First-principles data

compound  symmetry  method  remark  enthalpy of mixing ΔH_mix from the Pnma end members Sr₂ZnS₃ and Ba₂ZnS₃ [meV/atom]
Ba₇SrZn₄S₁₂  Pm, #6  LDA  doubtful: it includes the strain energy of another functional's geometry  -0.410